In experiments on Ag2O (Pn-3m), the formation enthalpy is -31.05 kJ/mol (298.15 K). According to DFT (r2SCAN), Ag2O (space group Imma) has an E_form of -0.1 eV per atom.
At the PET-OMAD-S (machine-learned potential) level, Ta3Al4 (space group I4/mmm) shows an E_form of -0.1 eV per atom.
According to r²SCAN+SOC, ScHgCuTe3 (space group Cm) (remark: doubtful: it includes the strain energy of another functional's geometry) has an E_form of -0.6 eV per atom.
According to DFT (PBEsol), alpha-PbCsBr3 has an E_form of -1.4 eV per atom.
At the PET-OMat-S (machine-learned potential) level, CoRhZr2 (space group R-3m) shows an E_form of -0.5 eV per atom.
According to DFT (r2SCAN), Hf2MgN (space group R-3m) (started as C2/m) has an E_form of -1.0 eV per atom.
At the DFT (r2SCAN) level, B5P3As2 (space group C2) shows an E_form of -0.3 eV per atom.
At the DFT (PBEsol) level, CrCo5Cu2 (space group I4/mmm) (remark: doubtful) shows an E_form of 0.1 eV per atom.
At the r²SCAN+SOC level, In4Rb4As3P (space group P1) (remark: doubtful: it includes the strain energy of another functional's geometry) shows an E_form of -0.6 eV per atom.
In the lab, SrZrO3 (Pnma) shows a formation enthalpy of -1767.3 kJ/mol (298 K). According to BLYP, tetragonal SrZrO3 (space group I4/mcm) has an E_form of -3.6 eV per atom.
According to DFT (PBEsol), PtUAs2 (space group P4/nmm) has an E_form of -0.6 eV per atom.
At the r²SCAN+rVV10 level, Pt2HfSe5Te (space group P3m1) shows an E_form of -0.7 eV per atom.